Computed values

Within ωB97M-V//ωB97X-D3(BJ), the gas-phase ion-pair formation e⁻ + Mg(OEt) → Mg⁺ + OEt⁻ + e⁻ (remark: not checked against measurements) is found to have a thermodynamic energy threshold E_thr at 0 K of 8.35 eV. Within ωB97X-D3(BJ), gaseous BMeI⁺ (singlet, cation of: iodo(methyl)boron) is found to have a zero-point energy of 1.070 eV, an ω_min (harmonic) of 260 cm^-1 and a highest vibrational frequency in the harmonic approximation of 3114 cm^-1.